C2H2CdClN3 [C2/c]
functional: r2SCAN+rVV10
electron effective mass at 4° from the normal to the bc plane: 0.52 m_e
m<sub>e</sub>* at 4° from c: 0.68 m_e
m<sub>e</sub>* along b: 0.72 m_e

ScTiCu<sub>4</sub>ZnAl [P4/mmm, no. 123]
functional: DFT-r2SCAN
remark: metallic, and in good metals electrons carry most of the heat
Wiedemann–Franz electronic thermal conductivity at room temperature: 39 W/m·K
B/G: 2.18
longitudinal sound velocity: 5.61 km/s
sound velocity v<sub>T</sub> (shear mode): 2.99 km/s
average speed of sound: 3.34 km/s
Debye temperature: 414 K
glass limit of κ<sub>lat</sub>: 1.1 W/m·K

Cs4Zr3Se14 [C2/c]
functional: r2SCAN+rVV10
Cs 5p orbital occupancy per atom: 6.0
occupied Cs 5p band center relative to the valence band maximum: -7.96 eV
Zr 4d orbital occupancy per atom: 2.8
Se 4p orbital occupancy per atom: 4.5
occupied Se 4p band center relative to the valence band maximum: -2.24 eV

Ti<sub>7</sub>Ga<sub>2</sub> [P-3m1, no. 164]
functional: DFT-r2SCAN
d ln M/d ln V: 7.16
bulk modulus of elasticity: 110 GPa

Cs<sub>2</sub>MgSnS<sub>4</sub> [I-4, no. 82]
functional: r2SCAN+rVV10
hole effective mass in the ab plane: 3.0 m_e
effective hole mass along the crystallographic c axis: 3.0 m_e

Y2IrInC [P4/mmm]
functional: DFT-r2SCAN
DOS(E<sub>F</sub>): 0.45 per eV per atom

C<sub>7</sub>H<sub>14</sub>MnO<sub>12</sub> [P-1, no. 2]
functional: r2SCAN+U+rVV10
nearest-neighbour bond length d(H–O): 0.97 angstrom
nearest-neighbour bond length d(H–C): 1.08 angstrom
nearest-neighbour bond length d(C–O): 1.25 angstrom
nearest-neighbour bond length d(Mn–O): 2.11 angstrom

CsBa<sub>2</sub>(N<sub>3</sub>)<sub>5</sub> [Pnma, no. 62]
functional: DFT-r2SCAN
average atomic basin volume of cesium from Bader analysis: 35.9 Å^3
average atomic basin volume of barium from Bader analysis: 24.8 Å^3
average atomic basin volume of nitrogen from Bader analysis: 14.9 Å^3

Rb<sub>2</sub>VOF<sub>5</sub> [I4mm, no. 107]
functional: DFT-HSE06
calculated band gap: 4.95 eV

ThGeS<sub>4</sub> [I4<sub>1</sub>/amd, no. 141]
functional: r2SCAN+rVV10 shifted to the HSE06 gap
calculated blueshift of the absorption onset from the bandgap: 0.33 eV
energy at which direct absorption first reaches 10 per micrometre: 3.18 eV
direct optical absorption coefficient α at λ = 589 nm: 0.0055 per μm
maximum theoretical PV efficiency for a 0.5-micrometer-thick absorber (direct absorption only): 14.1 %

Ag<sub>8</sub>AuIn<sub>2</sub> [C2/m, no. 12]
functional: DFT-r2SCAN
volume: 18.2 Å^3/atom

K<sub>2</sub>CrP<sub>2</sub>S<sub>7</sub> [C2/m, no. 12]
functional: DFT-HSE06
calculated band gap: 2.49 eV